First-principles data

## LiMnSc4S8 in Cm
r2SCAN meta-GGA results
electron mass (at 12° from a): 0.68 m_e
electron mass (at 12° from the normal to the ab plane): 1.3 m_e
electron mass (along b): 7.2 m_e

## KErS2 in R-3m, #166
r2SCAN+rVV10 results
electron mass (in the ab plane): 0.48 m_e
electron mass (along c): 0.70 m_e

## FrNiInF6 in Imma
r2SCAN+U results
electron mass (along b): 0.52 m_e
electron mass (along a): 0.56 m_e
electron mass (along c): 0.57 m_e

## Na3SrB5O10 in P-1, #2
r2SCAN meta-GGA results
electron mass (at 12° from [1−10]): 0.50 m_e
electron mass (at 21° from [11−1]): 0.54 m_e
electron mass (at 10° from [011]): 0.71 m_e

## Ta2RhIrSn2 in Pm, #6
r2SCAN meta-GGA results
electron mass (at 3° from [10−1]): 0.32 m_e
electron mass (across that direction): 0.31 m_e

## RaLaZnRuO6 in Cm, #8
r2SCAN meta-GGA results
electron mass (at 26° from the normal to the ab plane): 4.2 m_e
electron mass (along b): 7.7 m_e
electron mass (at 6° from [10−1]): 8.6 m_e

## Na2CaHf3O8 in R3m, #160
r2SCAN meta-GGA results
electron mass (in the ab plane): 1.1 m_e
electron mass (along c): 1.8 m_e

## La2MgNbO6 in R-3, #148
r2SCAN meta-GGA results
electron mass (in the ab plane): 11 m_e
electron mass (along c): 36 m_e

## RbNa2AlF6 in P21/c, #14
r2SCAN meta-GGA results
electron mass (along b): 0.55 m_e
electron mass (at 5° from the normal to the ab plane): 0.56 m_e
electron mass (at 5° from a): 0.57 m_e

## Pb2TiGeO6 in P4mm, #99
r2SCAN meta-GGA results
electron mass (in the ab plane): 1.5 m_e
electron mass (along c): 1.4 m_e

## Na3Yb2(BO3)3 in Amm2, #38
r2SCAN meta-GGA results
electron mass (along b): 15 m_e
electron mass (along c): 41 m_e

## La3YN4 in P2/c, #13
r2SCAN meta-GGA results
electron mass (along b): 0.41 m_e
electron mass (across that direction): 0.34 m_e

## ordered Zr0.75Ti0.25Se2 in R-3m, #166
r2SCAN+rVV10 results
electron mass (in the ab plane): 0.49 m_e
electron mass (along c): 1.5 m_e

## CsNbCl6 in C2/c
r2SCAN+rVV10 results
electron mass (along b): 4.4 m_e
electron mass (at 3° from c): 5.1 m_e
electron mass (at 3° from the normal to the bc plane): 7.0 m_e

## BaMg2MnTe4 in Cmcm, #63
r2SCAN+rVV10 results
electron mass (along a): 0.50 m_e
electron mass (along c): 1.3 m_e
electron mass (along b): 2.2 m_e

## Rb3(CO3)F in R-3c, #167
r2SCAN meta-GGA results
electron mass (in the ab plane): 0.54 m_e
electron mass (along c): 0.50 m_e

## MnInAlSe4 in I-4
r2SCAN+rVV10 results
electron mass (in the ab plane): 0.30 m_e
electron mass (along c): 0.43 m_e

## C15H12O4 in P21, #4
r2SCAN+rVV10 results
electron mass (along b): 4.7 m_e

## LaBiO4 in C2/c, #15
r2SCAN meta-GGA results
electron mass (at 3° from c): 0.37 m_e
electron mass (along b): 0.52 m_e
electron mass (at 3° from the normal to the bc plane): 0.55 m_e

## La2FeGaO6 in P21/c
r2SCAN+U results
electron mass (at 3° from the normal to the ab plane): 7.5 m_e
electron mass (along b): 14 m_e
electron mass (at 3° from a): 14 m_e

## α-lithium gallate
r2SCAN meta-GGA results
electron mass (in the ab plane): 0.38 m_e
electron mass (along c): 0.58 m_e

## KHg2InSe4 in I222, #23
r2SCAN+rVV10 results
electron mass (along a): 0.17 m_e
electron mass (along b): 0.32 m_e
electron mass (along c): 0.45 m_e

## K2AgCdBr5 in Cmc21
r2SCAN+rVV10 results
electron mass (along a): 0.34 m_e
electron mass (along c): 0.35 m_e
electron mass (along b): 0.46 m_e

## MgMn2(PO4)2 in C2, #5
r2SCAN+U results
electron mass (along b): 0.48 m_e
electron mass (at 18° from c): 0.51 m_e
electron mass (at 18° from the normal to the bc plane): 0.57 m_e